## SrLaAgSTe$_{2}$ in Cmcm, no. 63
PBEsol results
electron effective mass: 0.66 m_e

## YLuH2O2S2 in Pm
HSE06 results
electron effective mass: 1.32 m_e

## CsRb2Ag3Bi2 in R-3m
r²SCAN results
electron effective mass: 0.30 m_e

## Mg2Zn2SiGeO8 in Cm
PBEsol results
electron effective mass: 0.33 m_e

## Sr2La2CoTe2O12 in R-3
PBEsol results
remark: doubtful: the gap is so narrow that the bands may be inverted
electron effective mass: 6.41 m_e

## ordered Cs$_{0.2}$Rb$_{0.8}$Br in I4/mmm, no. 139
r²SCAN+SOC results
electron effective mass: 0.39 m_e

## CdAl$_{4}$AsP$_{3}$S in Pm, no. 6
PBEsol results
electron effective mass: 0.34 m_e

## HgAlBSnO$_{6}$ in R3, no. 146
HSE06 results
electron effective mass: 0.35 m_e

## Ga2BAs2Sb in Imm2
r²SCAN results
electron effective mass: 0.18 m_e

## ordered BeHg$_{0.5}$Zn$_{0.5}$Te$_{2}$ in P3m1, no. 156
PBEsol results
electron effective mass: 0.11 m_e

## Al3AsSb2 in P63mc
HSEsol results
electron effective mass: 0.14 m_e

## CaMoO$_{4}$ in P4/nbm, no. 125
PBEsol results
electron effective mass: 1.63 m_e

## Cs$_{4}$RbCuSb$_{2}$ in R$\bar{3}$m, no. 166
r²SCAN-L results
electron effective mass: 0.23 m_e

## ordered Mg$_{0.75}$Zn$_{0.25}$Se$_{0.75}$Te$_{0.25}$ in Pmm2, no. 25
PBEsol results
electron effective mass: 0.16 m_e

## Mn$_{3}$Al$_{3}$SiGe$_{2}$ in Fmm2, no. 42
r²SCAN results
electron effective mass: 1.02 m_e

## ordered SrTe$_{1.5}$Se$_{1.5}$ in Cm, no. 8
mTASK results
electron effective mass: 0.70 m_e